Task: estimate the PET-OMAD-S (machine-learned potential) result for GaB2NP2 in P3m1.
Answer: elastic modulus C<sub>44</sub> 98.52 GPa, Poisson's ratio (Hill) 0.207, calculated Vickers hardness (empirical relation) 17.58 GPa, polycrystalline longitudinal sound velocity 8.912 km/s, polycrystalline shear wave velocity 5.414 km/s and θ<sub>D</sub> from elastic constants 785.5 K

Task: estimate the MACE-MPA-0 (machine-learned potential) result for Pb<sub>4</sub>SnTe<sub>5</sub> in I4/mmm, tetragonal.
Answer: elastic modulus C<sub>44</sub> 12.34 GPa, Poisson's ratio (Hill) 0.273, polycrystalline longitudinal sound velocity 2.945 km/s, polycrystalline shear wave velocity 1.645 km/s and θ<sub>D</sub> from elastic constants 166.9 K

Q: What does MACE-MPA-0 (machine-learned potential) give for Sc2In2GaN5 in R-3m?
A: The elastic modulus C<sub>44</sub> is 78.63 GPa, the Poisson's ratio (Hill) is 0.281, the polycrystalline longitudinal sound velocity is 6.803 km/s, the polycrystalline shear wave velocity is 3.755 km/s and the θ<sub>D</sub> from elastic constants is 548.5 K.

Task: estimate the PET-OMat-S+D3(BJ) (machine-learned potential) result for Ca<sub>6</sub>SeS<sub>5</sub> in P-62m, hexagonal.
Answer: elastic modulus C<sub>44</sub> 39.42 GPa, Poisson's ratio (Hill) 0.231, polycrystalline longitudinal sound velocity 6.142 km/s, polycrystalline shear wave velocity 3.635 km/s and θ<sub>D</sub> from elastic constants 420.3 K

Q: What does PET-OMat-S (machine-learned potential) give for ZnIn<sub>2</sub>Se<sub>4</sub> (zinc indium selenide) in P-42m, tetragonal?
A: The elastic modulus C<sub>44</sub> is 26.20 GPa, the Poisson's ratio (Hill) is 0.273, the polycrystalline longitudinal sound velocity is 3.377 km/s, the polycrystalline shear wave velocity is 1.888 km/s and the θ<sub>D</sub> from elastic constants is 205.2 K.

Q: What does PET-MAD-S 1.6 (machine-learned potential) give for ordered ZnS<sub>0.5</sub>Se<sub>0.25</sub>Te<sub>0.25</sub> in P-4m2, tetragonal?
A: The elastic modulus C<sub>44</sub> is 40.95 GPa, the Poisson's ratio (Hill) is 0.291, the polycrystalline longitudinal sound velocity is 4.600 km/s, the polycrystalline shear wave velocity is 2.496 km/s and the θ<sub>D</sub> from elastic constants is 293.9 K.

Task: estimate the PET-OMat-S (machine-learned potential) result for Ba<sub>2</sub>NbS<sub>2</sub>Se<sub>2</sub> in I4/mmm, tetragonal.
Answer: elastic modulus C<sub>44</sub> 18.39 GPa, Poisson's ratio (Hill) 0.281, polycrystalline longitudinal sound velocity 4.238 km/s, polycrystalline shear wave velocity 2.338 km/s and θ<sub>D</sub> from elastic constants 255.5 K

Q: What does SevenNet-0 (machine-learned potential) give for CuScAl<sub>4</sub>O<sub>8</sub> in R3m, rhombohedral?
A: The elastic modulus C<sub>44</sub> is 70.59 GPa, the Poisson's ratio (Hill) is 0.317, the polycrystalline longitudinal sound velocity is 8.583 km/s, the polycrystalline shear wave velocity is 4.446 km/s and the θ<sub>D</sub> from elastic constants is 686.0 K.

Q: What does DFT (PBEsol) give for CsBaSrO<sub>6</sub>I in R3, rhombohedral?
A: The elastic modulus C<sub>44</sub> is 17.19 GPa, the highest Gamma-point phonon wavenumber of the calculated cell is 677.5 1/cm, the mixing enthalpy with respect to R3 CsSr<sub>2</sub>O<sub>6</sub>I and R3 CsBa<sub>2</sub>O<sub>6</sub>I is 2.409 meV per atom, the Poisson's ratio (Hill) is 0.309, the polycrystalline longitudinal sound velocity is 3.884 km/s and the polycrystalline shear wave velocity is 2.041 km/s.

Q: What does PET-OMAD-S (machine-learned potential) give for Cd<sub>2</sub>ZnSeTe<sub>2</sub> in P3m1, trigonal?
A: The elastic modulus C<sub>44</sub> is 13.71 GPa, the Poisson's ratio (Hill) is 0.337, the polycrystalline longitudinal sound velocity is 3.415 km/s, the polycrystalline shear wave velocity is 1.693 km/s and the θ<sub>D</sub> from elastic constants is 182.0 K.

Q: What does DFT (PBEsol) give for MgZnSn in F-43m?
A: The elastic modulus C<sub>44</sub> is 27.84 GPa, the directionally averaged bare plasma frequency is 4.877 eV, the direction-averaged ρλ is 19.94 10⁻¹⁶ Ω m², the Poisson's ratio (Hill) is 0.302, the polycrystalline longitudinal sound velocity is 4.057 km/s and the polycrystalline shear wave velocity is 2.161 km/s.

Task: estimate the PET-OMat-S (machine-learned potential) result for BeHg<sub>3</sub>SeTe<sub>3</sub> in R3m, rhombohedral.
Answer: elastic modulus C<sub>44</sub> 13.84 GPa, Poisson's ratio (Hill) 0.333, polycrystalline longitudinal sound velocity 2.886 km/s, polycrystalline shear wave velocity 1.444 km/s and θ<sub>D</sub> from elastic constants 152.4 K

Task: estimate the PET-OMat-S (machine-learned potential) result for AlInW2O8 in P-3m1.
Answer: elastic modulus C<sub>44</sub> 19.62 GPa, Poisson's ratio (Hill) 0.231, polycrystalline longitudinal sound velocity 3.703 km/s, polycrystalline shear wave velocity 2.191 km/s and θ<sub>D</sub> from elastic constants 279.2 K

Q: What does PET-MAD-S 1.6 (machine-learned potential) give for ordered Ti<sub>2</sub>In<sub>0.5</sub>Al<sub>0.5</sub>C in P-6m2, hexagonal?
A: The elastic modulus C<sub>44</sub> is 104.9 GPa, the Poisson's ratio (Hill) is 0.190, the polycrystalline longitudinal sound velocity is 7.274 km/s, the polycrystalline shear wave velocity is 4.501 km/s and the θ<sub>D</sub> from elastic constants is 606.8 K.

Q: What does EAM (force field) give for Mg<sub>5</sub>Pd in P4/mmm, tetragonal (remark: doubtful: it relaxed to a cell whose proportions differ from the given one's by over 8%)?
A: The elastic modulus C<sub>44</sub> is 27.24 GPa, the Poisson's ratio (Hill) is 0.309, the polycrystalline longitudinal sound velocity is 4.862 km/s, the polycrystalline shear wave velocity is 2.554 km/s and the θ<sub>D</sub> from elastic constants is 307.3 K.

Task: estimate the PET-OMat-S+D3(BJ) (machine-learned potential) result for SrMg5P4 in P-3m1.
Answer: elastic modulus C<sub>44</sub> 41.91 GPa, Poisson's ratio (Hill) 0.258, polycrystalline longitudinal sound velocity 6.423 km/s, polycrystalline shear wave velocity 3.667 km/s and θ<sub>D</sub> from elastic constants 442.8 K

Q: What does PET-OMat-S (machine-learned potential) give for Mg6PtAg in I4/mmm?
A: The elastic modulus C<sub>44</sub> is 51.47 GPa, the Poisson's ratio (Hill) is 0.292, the polycrystalline longitudinal sound velocity is 4.190 km/s, the polycrystalline shear wave velocity is 2.270 km/s and the θ<sub>D</sub> from elastic constants is 280.1 K.

Task: estimate the PET-OMAD-S (machine-learned potential) result for ordered AlP<sub>0.2</sub>As<sub>0.8</sub> in I-4, tetragonal.
Answer: elastic modulus C<sub>44</sub> 48.94 GPa, Poisson's ratio (Hill) 0.275, calculated Vickers hardness (empirical relation) 5.592 GPa, polycrystalline longitudinal sound velocity 5.878 km/s, polycrystalline shear wave velocity 3.273 km/s and θ<sub>D</sub> from elastic constants 385.2 K

Q: What does N12 give for Ba<sub>3</sub>AsCl<sub>3</sub> in Pm-3m, cubic?
A: The elastic modulus C<sub>44</sub> is 11.44 GPa, the Poisson's ratio (Hill) is 0.255, the polycrystalline longitudinal sound velocity is 3.692 km/s, the polycrystalline shear wave velocity is 2.117 km/s and the θ<sub>D</sub> from elastic constants is 209.3 K.

Q: What does HSE06 hybrid DFT give for Mg<sub>2</sub>ScPd in F-43m, cubic?
A: The elastic modulus C<sub>44</sub> is 38.35 GPa, the Poisson's ratio (Hill) is 0.344, the polycrystalline longitudinal sound velocity is 4.884 km/s, the polycrystalline shear wave velocity is 2.382 km/s and the θ<sub>D</sub> from elastic constants is 298.9 K.

Task: estimate the PET-OMat-S (machine-learned potential) result for ordered Cs<sub>0.5</sub>Rb<sub>0.5</sub>ZnP in P-3m1, trigonal.
Answer: elastic modulus C<sub>44</sub> 11.33 GPa, Poisson's ratio (Hill) 0.239, polycrystalline longitudinal sound velocity 3.898 km/s, polycrystalline shear wave velocity 2.283 km/s and θ<sub>D</sub> from elastic constants 247.9 K

Q: What does r2SCAN meta-GGA give for Cu<sub>2</sub>As in Fm-3m, cubic?
A: The elastic modulus C<sub>44</sub> is 45.05 GPa, the Poisson's ratio (Hill) is 0.373, the polycrystalline longitudinal sound velocity is 4.551 km/s, the polycrystalline shear wave velocity is 2.050 km/s and the θ<sub>D</sub> from elastic constants is 278.2 K.

Q: What does PET-OMAD-S (machine-learned potential) give for RbLiCdTe2 in I-4m2?
A: The elastic modulus C<sub>44</sub> is 7.28 GPa, the Poisson's ratio (Hill) is 0.278, the polycrystalline longitudinal sound velocity is 2.614 km/s, the polycrystalline shear wave velocity is 1.451 km/s and the θ<sub>D</sub> from elastic constants is 152.9 K.

Q: What does DFT (PBEsol) give for Tl<sub>2</sub>At<sub>3</sub> in I4<sub>1</sub>/amd, tetragonal?
A: The elastic modulus C<sub>44</sub> is 3.73 GPa, the Poisson's ratio (Hill) is 0.362, the polycrystalline longitudinal sound velocity is 1.871 km/s, the polycrystalline shear wave velocity is 0.870 km/s and the θ<sub>D</sub> from elastic constants is 85.67 K.